Computed values

At the EAM (force field) level, Ta₃Mo₅ (space group Fmmm) shows a VRH shear modulus G of 100.7 GPa, an aggregate Young's modulus Y (VRH) of 265.5 GPa, an isotropic Poisson ratio (VRH) of 0.318, a polycrystalline longitudinal sound velocity of 5.390 km s⁻¹, a speed of sound (shear waves, polycrystal) of 2.786 km s⁻¹ and a Θ_D (elastic) of 365.8 K.
At the PET-OMat-S+D3(BJ) (machine-learned potential) level, HfVI₆ (space group P3̄1m) (remark: not the ground state) shows a VRH shear modulus G of 7.81 GPa, an aggregate Young's modulus Y (VRH) of 19.33 GPa, a stiffness matrix element C11 of 27.44 GPa, a stiffness matrix element C12 of 2.53 GPa, a stiffness matrix element C13 of 2.03 GPa and a stiffness matrix element C33 of 45.04 GPa.
According to GFN1-xTB (tight binding), Pb₃ZnSeTe₃ (space group Amm2) (remark: doubtful: it relaxed to a cell whose proportions differ from the given one's by over 8%) has a VRH shear modulus G of 25.86 GPa, an aggregate Young's modulus Y (VRH) of 67.15 GPa, an isotropic Poisson ratio (VRH) of 0.298, a polycrystalline longitudinal sound velocity of 3.289 km s⁻¹, a speed of sound (shear waves, polycrystal) of 1.764 km s⁻¹ and a Θ_D (elastic) of 191.6 K.
At the PET-OMat-S (machine-learned potential) level, TaPt (space group P4/nmm) shows a VRH shear modulus G of 80.78 GPa, an aggregate Young's modulus Y (VRH) of 216.6 GPa, a stiffness matrix element C11 of 290.1 GPa, a stiffness matrix element C12 of 238.8 GPa, a stiffness matrix element C13 of 163.8 GPa and a stiffness matrix element C33 of 324.7 GPa.
According to PET-OMAD-S (machine-learned potential), Na₂ZnSiS₄ (space group I4̄) has a VRH shear modulus G of 11.77 GPa, an aggregate Young's modulus Y (VRH) of 31.81 GPa, a stiffness matrix element C11 of 79.49 GPa, a stiffness matrix element C12 of 25.96 GPa, a stiffness matrix element C13 of 32.01 GPa and a stiffness matrix element C33 of 30.32 GPa.
According to PET-OMAD-S (machine-learned potential), PdSe5 (space group P2/m) has a VRH shear modulus G of 24.81 GPa, an aggregate Young's modulus Y (VRH) of 62.86 GPa, a maximum zone-centre phonon frequency ω_max of the modelled cell of 216.5 1/cm, an isotropic Poisson ratio (VRH) of 0.267, a polycrystalline longitudinal sound velocity of 3.428 km s⁻¹ and a speed of sound (shear waves, polycrystal) of 1.933 km s⁻¹.
At the PET-OMat-S+D3(BJ) (machine-learned potential) level, ordered Sc₀.₂In₀.₈N (space group I4̄m2) shows a VRH shear modulus G of 50.95 GPa, an aggregate Young's modulus Y (VRH) of 135.1 GPa, a stiffness matrix element C11 of 218.8 GPa, a stiffness matrix element C12 of 63.06 GPa, a stiffness matrix element C13 of 108.5 GPa and a stiffness matrix element C33 of 167.1 GPa.
According to PBEsol, BaMgC₂O₆ (space group R3̄) has a VRH shear modulus G of 31.52 GPa, an aggregate Young's modulus Y (VRH) of 82.83 GPa, a stiffness matrix element C11 of 186.2 GPa, a stiffness matrix element C12 of 66.75 GPa and a stiffness matrix element C13 of 45.86 GPa.
According to SevenNet-0 (machine-learned potential), HfCu₃ (space group Pm3̄m) has a VRH shear modulus G of 22.82 GPa, an aggregate Young's modulus Y (VRH) of 63.45 GPa, a stiffness matrix element C11 of 123.1 GPa, a stiffness matrix element C12 of 83.07 GPa, a stiffness matrix element C44 of 24.92 GPa and an isotropic Poisson ratio (VRH) of 0.390.
According to SevenNet-l3i5 (machine-learned potential), Ru₂CoAl₃ (space group Cmmm) has a VRH shear modulus G of 76.02 GPa, an aggregate Young's modulus Y (VRH) of 204.9 GPa, an isotropic Poisson ratio (VRH) of 0.348, a polycrystalline longitudinal sound velocity of 6.695 km s⁻¹, a speed of sound (shear waves, polycrystal) of 3.234 km s⁻¹ and a Θ_D (elastic) of 460.0 K.
At the SevenNet-0+D3(BJ) (machine-learned potential) level, Be₄IrAl (space group F4̄3m) shows a VRH shear modulus G of 80.43 GPa, an aggregate Young's modulus Y (VRH) of 211.2 GPa, a stiffness matrix element C11 of 283.6 GPa, a stiffness matrix element C12 of 140.6 GPa, a stiffness matrix element C44 of 87.00 GPa and an isotropic Poisson ratio (VRH) of 0.313.
According to PET-OMat-S (machine-learned potential), MnFe₂Ni₃ (space group P2/m) has a VRH shear modulus G of 66.97 GPa, an aggregate Young's modulus Y (VRH) of 169.2 GPa, an isotropic Poisson ratio (VRH) of 0.263, a polycrystalline longitudinal sound velocity of 5.008 km s⁻¹, a speed of sound (shear waves, polycrystal) of 2.838 km s⁻¹ and a Θ_D (elastic) of 417.4 K.
At the PBEsol level, Ag₂CdGeTe₄ (space group I4̄) shows a VRH shear modulus G of 14.57 GPa, an aggregate Young's modulus Y (VRH) of 39.57 GPa, a stiffness matrix element C11 of 59.00 GPa, a stiffness matrix element C12 of 39.99 GPa, a stiffness matrix element C13 of 40.86 GPa and a stiffness matrix element C33 of 57.14 GPa.
At the LDA level, CaSr2Sb2 (space group P-3m1) shows a VRH shear modulus G of 15.50 GPa, an aggregate Young's modulus Y (VRH) of 40.77 GPa, a stiffness matrix element C11 of 58.76 GPa, a stiffness matrix element C12 of 33.93 GPa and a stiffness matrix element C13 of 23.00 GPa.
At the MACE-MPA-0 (machine-learned potential) level, Ta₄V₄AlSn₃ (space group P2/m) shows a VRH shear modulus G of 79.64 GPa, an aggregate Young's modulus Y (VRH) of 201.6 GPa, a maximum zone-centre phonon frequency ω_max of the modelled cell of 426.3 1/cm, a ΔH_mix relative to TaVSn (Imma) and TaVAl (Imma) of -26.49 meV/atom, an isotropic Poisson ratio (VRH) of 0.266 and a polycrystalline longitudinal sound velocity of 4.924 km s⁻¹.
At the PET-OMAD-S (machine-learned potential) level, CrAl₅ (space group P6₃22) shows a VRH shear modulus G of 82.19 GPa, an aggregate Young's modulus Y (VRH) of 194.7 GPa, a stiffness matrix element C11 of 202.1 GPa, a stiffness matrix element C12 of 45.67 GPa, a stiffness matrix element C13 of 52.23 GPa and a stiffness matrix element C33 of 223.0 GPa.
At the PET-MAD-S 1.6+D3(BJ) (machine-learned potential) level, CsRbAuBr (space group F4̄3m) shows a VRH shear modulus G of 3.52 GPa, an aggregate Young's modulus Y (VRH) of 9.31 GPa, a stiffness matrix element C11 of 19.81 GPa, a stiffness matrix element C12 of 3.35 GPa, a stiffness matrix element C44 of 1.82 GPa and an isotropic Poisson ratio (VRH) of 0.324.
According to PET-MAD-S 1.6 (machine-learned potential), RuAgZn₂ (space group Fm3̄m) has a VRH shear modulus G of 52.25 GPa, an aggregate Young's modulus Y (VRH) of 139.8 GPa, a stiffness matrix element C11 of 177.7 GPa, a stiffness matrix element C12 of 126.6 GPa, a stiffness matrix element C44 of 84.05 GPa and an isotropic Poisson ratio (VRH) of 0.338.
According to PET-OMAD-S (machine-learned potential), TaNi₂In (space group Fm3̄m) has a VRH shear modulus G of 54.17 GPa, an aggregate Young's modulus Y (VRH) of 148.1 GPa, a stiffness matrix element C11 of 219.1 GPa, a stiffness matrix element C12 of 168.4 GPa, a stiffness matrix element C44 of 89.53 GPa and an isotropic Poisson ratio (VRH) of 0.367.
According to Stillinger-Weber (force field), Zn₃S₂Te (space group R3m) has a VRH shear modulus G of 36.79 GPa, an aggregate Young's modulus Y (VRH) of 98.88 GPa, a stiffness matrix element C11 of 188.5 GPa, a stiffness matrix element C12 of 96.57 GPa, a stiffness matrix element C13 of 68.98 GPa and a stiffness matrix element C33 of 131.1 GPa.
According to PET-OMat-S (machine-learned potential), W2InSi3 (space group P4mm) has a VRH shear modulus G of 109.0 GPa, an aggregate Young's modulus Y (VRH) of 265.2 GPa, a stiffness matrix element C11 of 286.1 GPa, a stiffness matrix element C12 of 142.3 GPa, a stiffness matrix element C13 of 82.91 GPa and a stiffness matrix element C33 of 236.9 GPa.
According to MACE-MPA-0 (machine-learned potential), Ti6Ru2Zn3Cd (space group I4mm) has a VRH shear modulus G of 49.40 GPa, an aggregate Young's modulus Y (VRH) of 131.4 GPa, a maximum zone-centre phonon frequency ω_max of the modelled cell of 241.9 1/cm, a ΔH_mix relative to Ti₃RuZn₂ (P4/mmm) and Ti₃RuCd₂ (P4/mmm) of 22.04 meV/atom, an isotropic Poisson ratio (VRH) of 0.330 and a polycrystalline longitudinal sound velocity of 5.270 km s⁻¹.
According to MACE-MPA-0 (machine-learned potential), V₂Mo₃ (space group R3̄m) has a VRH shear modulus G of 93.70 GPa, an aggregate Young's modulus Y (VRH) of 252.9 GPa, a stiffness matrix element C11 of 387.9 GPa, a stiffness matrix element C12 of 204.7 GPa, a stiffness matrix element C13 of 234.8 GPa and a stiffness matrix element C33 of 398.1 GPa.
At the PBEsol level, SrSc₂HfO₆ (space group R3̄) shows a VRH shear modulus G of 57.05 GPa, an aggregate Young's modulus Y (VRH) of 144.6 GPa, a stiffness matrix element C11 of 271.0 GPa, a stiffness matrix element C12 of 85.64 GPa and a stiffness matrix element C13 of 39.88 GPa.
According to PBEsol, In₆Si₅ (space group R3̄c) has a VRH shear modulus G of 33.61 GPa, an aggregate Young's modulus Y (VRH) of 85.37 GPa, a stiffness matrix element C11 of 103.1 GPa, a stiffness matrix element C12 of 39.24 GPa, a stiffness matrix element C13 of 38.05 GPa and a stiffness matrix element C33 of 121.0 GPa.
At the PBEsol level, ordered Mg₀.₂₅Hg₀.₃₇₅Zn₀.₃₇₅Se (space group P3m1) shows a VRH shear modulus G of 16.74 GPa, an aggregate Young's modulus Y (VRH) of 45.47 GPa, a stiffness matrix element C11 of 75.00 GPa, a stiffness matrix element C12 of 43.15 GPa, a stiffness matrix element C13 of 37.71 GPa and a stiffness matrix element C33 of 95.02 GPa.
According to PBEsol, Na₂ScBiS₄ (space group P2/m) has a VRH shear modulus G of 30.51 GPa, an aggregate Young's modulus Y (VRH) of 75.83 GPa, an isotropic Poisson ratio (VRH) of 0.243, a polycrystalline longitudinal sound velocity of 4.676 km s⁻¹ and a speed of sound (shear waves, polycrystal) of 2.726 km s⁻¹.
At the MACE-MPA-0 (machine-learned potential) level, NbAuAl2 (space group P4/mmm) shows a VRH shear modulus G of 29.21 GPa, an aggregate Young's modulus Y (VRH) of 82.48 GPa, a stiffness matrix element C11 of 222.7 GPa, a stiffness matrix element C12 of 122.6 GPa, a stiffness matrix element C13 of 125.3 GPa and a stiffness matrix element C33 of 209.4 GPa.
At the PET-OMAD-S (machine-learned potential) level, InGa₂Al₃P₆ (space group Pmm2) shows a VRH shear modulus G of 39.99 GPa, an aggregate Young's modulus Y (VRH) of 102.5 GPa, an isotropic Poisson ratio (VRH) of 0.281, a theoretical Vickers hardness (H_v, empirical model) of 6.039 GPa, a polycrystalline longitudinal sound velocity of 6.202 km s⁻¹ and a speed of sound (shear waves, polycrystal) of 3.421 km s⁻¹.
At the EAM (force field) level, NiCuAl2 (space group I-4m2) (remark: doubtful: it relaxed to a cell whose proportions differ from the given one's by over 8%) shows a VRH shear modulus G of 29.46 GPa, an aggregate Young's modulus Y (VRH) of 79.41 GPa, a stiffness matrix element C11 of 124.4 GPa, a stiffness matrix element C12 of 77.50 GPa, a stiffness matrix element C13 of 76.51 GPa and a stiffness matrix element C33 of 89.47 GPa.
According to PET-OMat-S (machine-learned potential), LaIrCu (space group P6̄m2) has a VRH shear modulus G of 18.66 GPa, an aggregate Young's modulus Y (VRH) of 52.46 GPa, a stiffness matrix element C11 of 144.2 GPa, a stiffness matrix element C12 of 124.2 GPa, a stiffness matrix element C13 of 58.35 GPa and a stiffness matrix element C33 of 107.4 GPa.
According to PET-OMat-S (machine-learned potential), CaSc2Ni3 (space group P4/mmm) has a VRH shear modulus G of 33.36 GPa, an aggregate Young's modulus Y (VRH) of 87.46 GPa, a stiffness matrix element C11 of 118.2 GPa, a stiffness matrix element C12 of 57.52 GPa, a stiffness matrix element C13 of 53.09 GPa and a stiffness matrix element C33 of 129.8 GPa.